DFT results

Formula  Symmetry  Theory  Field gradient Vzz (Ag) [×10²¹ V/m²]  Field gradient's asymmetry (Ag)  Field gradient Vzz (Cr) [×10²¹ V/m²]  Field gradient's asymmetry (Cr)  Quadrupole coupling size (Cr) [MHz]  Highest NQR line (Cr) [MHz]
silver chromium diselenide  R3̄m  r2SCAN  -1.55  0.00  0.63  0.00  2.30  1.15